- orthorhombic Ba3ThSe7 [No. 44]: r²SCAN+rVV10 largest phonon frequency in the Brillouin zone 279 1/cm, highest LO phonon frequency at Γ 275 1/cm, mean phonon frequency 113 1/cm, T_D derived from the average phonon frequency 216 K, largest frequency gap in the phonon band structure 76 1/cm, vibrational energy at 0 K 21.0 meV per atom
- monoclinic DyMoO4Cl [No. 12]: r2SCAN meta-GGA mean Dy on-site force constant 188 N/m, mean Mo on-site force constant 972 N/m, mean O on-site force constant 263 N/m, mean Cl on-site force constant 70 N/m